First-principles data

| Compound | Space group | Case | Functional | Electron effective mass m* [m₀] |
|---|---|---|---|---|
| half-Heusler NbFeBi | F-43m | - | WC | 0.34 |
| calcite-type gallium orthoborate | - | +2.4% equibiaxial strain in (0001) | GGA-PBEsol | 0.52 |